First-principles data

Calculations on a substitutional Al impurity at the Sn site (site 3 of 6) in Sn6GeSi5 [Pm] (1 out of 12) with SCAN yield a density of states within about 0.4 eV of the Fermi level of 0.137 states/eV per atom.

Calculations on SnSi [P21] with r2SCAN yield a density of states within about 0.4 eV of the Fermi level of 0.247 states/eV per atom.

With MS0, we obtain for CaPdAuGa2 [P4/nmm] (remark: doubtful: it includes the strain energy of another functional's geometry) a formation energy of -0.77 eV/atom.

With r²SCAN+rVV10+SOC, we obtain for a substitutional Zr impurity at the Ca site in Ca2IrPt3Si4 [C222] (1 out of 6) a density of states within about 0.4 eV of the Fermi level of 0.345 states/eV per atom.

With PBEsol, we obtain for the Sc3Ru2Cu (1 1 0) surface [P4/mmm] (6.8 Å thin film) a surface energy of 1.95 J/m2.

Calculations on a (110)-cut slab of Fe4Ge (thickness ≈ 9 Å) with PBEsol+DMFT yield a largest lasting moment of a d shell in the paramagnet of 2.363 μB and a largest instantaneous moment of a d shell of 2.639 μB.

With SOGGA, we obtain for Pb substituting for V in V [Im-3m] (1 in 54) (remark: doubtful: it includes the strain energy of another functional's geometry) a substitution energy of 0.43 eV.

Calculations on Zn substituting for Pt (site 3 of 3) in Y2Pt3Pd3 [Pmmm] (1 in 12) with HSE06 yield a substitution energy of -0.19 eV.